DFT results

Calculations on NbS (P-6m2) with DFT-r2SCAN yield a density of 6.64 g/cm³, an energy above competing phases of 81 meV/atom, a cohesive energy of 5.76 eV/atom and a states at Fermi level of 0.63 per eV per atom. With DFT-r2SCAN, we obtain for HgAg4Pt4 (I4/mmm) a density of 15.73 g/cm³, an energy above competing phases of 70 meV/atom, a cohesive energy of 3.87 eV/atom and a states at Fermi level of 0.42 per eV per atom. Calculations on LiYSn (P63mc) with r²SCAN+rVV10 yield a density of 5.16 g/cm³, an energy above competing phases of 8 meV/atom, a cohesive energy of 3.92 eV/atom and a states at Fermi level of 0.18 per eV per atom. Calculations on Nd6Ti8O25 (P-1) with DFT-r2SCAN yield a density of 5.57 g/cm³ and an energy above competing phases of 48 meV/atom. Calculations on AuCs3Ge4 (Pmmn) with DFT-r2SCAN yield a density of 5.00 g/cm³, an energy above competing phases of -62 meV/atom and a cohesive energy of 2.97 eV/atom. Calculations on RbAuC4 (R-3m) with r²SCAN+rVV10 yield a density of 5.15 g/cm³, an energy above competing phases of 3 meV/atom, a cohesive energy of 6.02 eV/atom and a states at Fermi level of 0.17 per eV per atom. With BEEF-vdW, we obtain for RbNa2Sc(BO3)2 (P-3m1) a density of 2.73 g/cm³. With r²SCAN+rVV10, we obtain for Ga12Rb2Se13 (P1) a density of 4.19 g/cm³, an energy above competing phases of 32 meV/atom and a cohesive energy of 3.47 eV/atom. Calculations on Hg2BO3 (C2/m) with r²SCAN+rVV10 yield a density of 8.29 g/cm³, an energy above competing phases of 118 meV/atom and a cohesive energy of 3.93 eV/atom. With DFT-r2SCAN, we obtain for Ru2YB2 (Fddd) a density of 7.28 g/cm³, an energy above competing phases of -47 meV/atom, a cohesive energy of 6.44 eV/atom and a states at Fermi level of 0.26 per eV per atom. Calculations on Ac2C2I (P3121) with DFT-PBEsol yield a density of 7.97 g/cm³ and a states at Fermi level of 0.39 per eV per atom. Calculations on Ti2BiNaO6 (R3) with DFT-r2SCAN yield a density of 5.99 g/cm³, an energy above competing phases of 12 meV/atom and a cohesive energy of 5.62 eV/atom. In the lab, Na0.5Bi0.5TiO3 (alloy, rhombohedral perovskite, R3c) shows a density of 6.01 g/cm³ (ceramic, X-ray density, powder XRD Rietveld).